Calculated properties

[DFT (r2SCAN)] lead diselenide (I4/mcm), +0.75% biaxial strain in the (001) plane: out-of-plane strain normal to (001) = -0.662 %